We ran r2SCAN+rVV10 on a free-standing (-111) film of 6 cation layers cut from monoclinic (P21/c) ZrO2 (bare, doped with 2 N for O and 1 O vacancy per 44 Å² cell, dopants in the outermost cation layer) (remark: not checked against measurements; the k-mesh can miss a band edge) and found that its ionization energy of the surface near the dopants is 5.85 eV, its ionization energy at the surface far from the dopants is 6.75 eV, its electron affinity (E_vac − E_C), near-dopant face is 2.05 eV, its electron affinity (EA) at the face farther from the dopants is 2.95 eV and its computed bandgap (counting any surface states) is 3.80 eV. We ran one-shot HSE06 on r2SCAN+rVV10 orbitals and geometries on a substrate-free Hf0.5Zr0.5O2 film 7 cation layers thick, cut parallel to the (210) plane of the antipolar Pbca crystal (indices based on a 10.0 × 5.2 × 5.1 Å unit cell, layered Hf/Zr ordering, bare surfaces) (remark: this method missed its lab check; the k-mesh can miss a band edge) and found that its IP (bulk VBM, higher-vacuum-level side) is 7.27 eV and its IE from the bulk valence band edge (lower-E_vac face) is 7.03 eV. When an unsupported (001) nanosheet comprising 3 cationic layers of m-HfO2 (P21/c) (unpassivated) is calculated with HSE06 on r2SCAN+rVV10 geometries (remark: not checked against measurements; it may have no barrier to the lower form; only metastable; the k-mesh can miss a band edge), the ionization potential (IP) at the face with the higher vacuum level is 8.10 eV, the ionisation potential referenced to the lower of the two faces' vacuum levels is 7.87 eV, the E_EA on the high-vacuum-level side of the film is 3.02 eV, the χ (surface with lower E_vac) is 2.79 eV and the computed bandgap (counting any surface states) is 5.09 eV.